Simulation summary

r2SCAN+rVV10 gives wurtzite Al0.67Sc0.33N with Lu on 2.08% of the cation sites (stress-free, one quasi-random Al31Sc16LuN48 cell) a longitudinal acoustic velocity along c (open circuit) of 8.51 km s⁻¹.
LDA gives wurtzite AlN co-doped with B (4.17% of cation sites) and La (4.17% of cation sites) (stress-free, one quasi-random Al44B2La2N48 cell) a longitudinal acoustic velocity along c (open circuit) of 10.32 km s⁻¹.
PBEsol predicts that wurtzite ZnO with Na on 8.33% of the cation sites and Ga on 8.33% of the cation sites (stress-free, one quasi-random Zn40Na4Ga4O48 cell) (remark: not checked against measurements; the gap is narrow, which makes responses unsure) has a longitudinal acoustic velocity along c (open circuit) of 6.04 km s⁻¹.
LDA gives wurtzite ZnO with Be on 8.33% of the cation sites ((0001) film at -1% biaxial strain, one quasi-random Zn44Be4O48 cell) (remark: not checked against measurements) a longitudinal acoustic velocity along c (open circuit) of 6.95 km s⁻¹.
r2SCAN predicts that wurtzite GaN co-doped with Li (2.08% of cation sites) and Ti (4.17% of cation sites) (stress-free, one quasi-random Ga45Ti2LiN48 cell) (remark: not checked against measurements) has a longitudinal acoustic velocity along c (open circuit) of 7.98 km s⁻¹.
r2SCAN predicts that wurtzite-structure GaN ((0001) film at +2% biaxial strain) (remark: not checked against measurements) has a longitudinal acoustic velocity along c (open circuit) of 7.89 km s⁻¹.
r2SCAN+rVV10 gives wurtzite AlN co-doped with Mg (12.5% of cation sites) and Ti (12.5% of cation sites) (stress-free, one quasi-random Al36Mg6Ti6N48 cell) a longitudinal acoustic velocity along c (open circuit) of 9.71 km s⁻¹.
LDA predicts that wurtzite AlN co-doped with Mg (8.33% of cation sites) and Zr (8.33% of cation sites) ((0001) film at +1% biaxial strain, one quasi-random Al40Mg4Zr4N48 cell) (remark: not checked against measurements) has a longitudinal acoustic velocity along c (open circuit) of 9.40 km s⁻¹.
HSE06 gives wurtzite Al0.75Sc0.25N with Gd on 16.7% of the cation sites (stress-free, one quasi-random Al28Sc12Gd8N48 cell) a longitudinal acoustic velocity along c (open circuit) of 7.39 km s⁻¹.
PBEsol predicts that wurtzite AlN containing 4.17 at.% boron relative to total cations ((0001) film at -3% biaxial strain, one quasi-random Al46B2N48 cell) (remark: not checked against measurements) has a longitudinal acoustic velocity along c (open circuit) of 11.61 km s⁻¹.
HSE06 predicts that wurtzite BeO containing 41.7 at.% magnesium relative to total cations (stress-free, one quasi-random Be28Mg20O48 cell) (remark: not checked against measurements) has a longitudinal acoustic velocity along c (open circuit) of 9.39 km s⁻¹.
HSE06 gives wurtzite-structure Al0.75Sc0.25N with 18.8% cation-site occupancy by titanium and 6.25% charge-compensating metal-site vacancies (stress-free, one quasi-random Al24Sc12Ti9N48 cell) a longitudinal acoustic velocity along c (open circuit) of 7.53 km s⁻¹.
LDA predicts that wurtzite GaN co-doped with Li (8.33% of cation sites) and Nb (8.33% of cation sites) (stress-free, one quasi-random Ga40Li4Nb4N48 cell) (remark: not checked against measurements) has a longitudinal acoustic velocity along c (open circuit) of 7.08 km s⁻¹.
r2SCAN+rVV10 predicts that wurtzite GaN with Y on 33.3% of the cation sites (stress-free, one quasi-random Ga32Y16N48 cell) (remark: not checked against measurements) has a longitudinal acoustic velocity along c (open circuit) of 6.54 km s⁻¹.
PBEsol gives wurtzite Al0.67Sc0.33N containing 16.7 at.% lanthanum relative to total cations ((0001) film at +1% biaxial strain, one quasi-random Al24Sc16La8N48 cell) (remark: not checked against measurements) a longitudinal acoustic velocity along c (open circuit) of 7.04 km s⁻¹.
LDA gives wurtzite GaN with Ca on 12.5% of the cation sites and Sn on 12.5% of the cation sites (stress-free, one quasi-random Ga36Ca6Sn6N48 cell) (remark: not checked against measurements) a longitudinal acoustic velocity along c (open circuit) of 7.09 km s⁻¹.
r2SCAN predicts that wurtzite Al0.75Sc0.25N co-doped with Zn (8.33% of cation sites) and Zr (8.33% of cation sites) (stress-free, one quasi-random Al28Sc12Zr4Zn4N48 cell) has a longitudinal acoustic velocity along c (open circuit) of 8.24 km s⁻¹.
PBEsol predicts that wurtzite GaN containing 16.7 at.% boron relative to total cations ((0001) film at -1% biaxial strain, one quasi-random Ga40B8N48 cell) (remark: not checked against measurements) has a longitudinal acoustic velocity along c (open circuit) of 8.08 km s⁻¹.
r2SCAN+rVV10 gives wurtzite AlN co-doped with Zn (8.33% of cation sites) and Si (8.33% of cation sites) ((0001) film at +2% biaxial strain, one quasi-random Al40Zn4Si4N48 cell) (remark: not checked against measurements) a longitudinal acoustic velocity along c (open circuit) of 10.23 km s⁻¹.
r2SCAN+rVV10 predicts that w-ZnO with 8.33% Se on the anion sublattice (stress-free, Zn48O44Se4 cell) (remark: not checked against measurements) has a longitudinal acoustic velocity along c (open circuit) of 6.34 km s⁻¹.
LDA gives wurtzite AlN co-doped with Ca (8.33% of cation sites) and Zr (8.33% of cation sites) ((0001) film at -2% biaxial strain, one quasi-random Al40Ca4Zr4N48 cell) (remark: not checked against measurements) a longitudinal acoustic velocity along c (open circuit) of 9.70 km s⁻¹.
r2SCAN+rVV10 gives w-AlN with 16.7% La on the cation sublattice, ordered as complete columns parallel to c (stress-free, Al40La8N48 cell) a longitudinal acoustic velocity along c (open circuit) of 9.43 km s⁻¹.
r2SCAN+rVV10 predicts that wurtzite BeO with Mg on 16.7% of the cation sites (stress-free, one quasi-random Be40Mg8O48 cell) (remark: not checked against measurements) has a longitudinal acoustic velocity along c (open circuit) of 11.11 km s⁻¹.
r2SCAN gives Si,C-codoped wurtzite AlN with 2.08% of the cation sites occupied by Si and 2.08% of the anion sites by C (stress-free, one quasi-random Al47SiCN47 cell) a longitudinal acoustic velocity along c (open circuit) of 11.21 km s⁻¹.